First-principles data

crystal & space group & case & theory & remark & ⁹¹Zr isotropic hyperfine coupling constant [MHz] \\
\hline
monoclinic ZrO2 & P21/c & C on O's site next to Si on Zr's site, charge -1, spin 1/2, on the O site with 4 Zr at a mean 2.21 Å, about C1 symmetry, nucleus: Zr with 6 O at 2.03 to 2.35 Å and 1 C at 2.35 Å, 2.35 Å from the atom with the most spin & DD-PBE0 on HSE06 geometries & this charge is never the stable one; the isotropic part is numerically unsure by about 3 MHz; the isotropic part lacks core polarization & -10.4 \\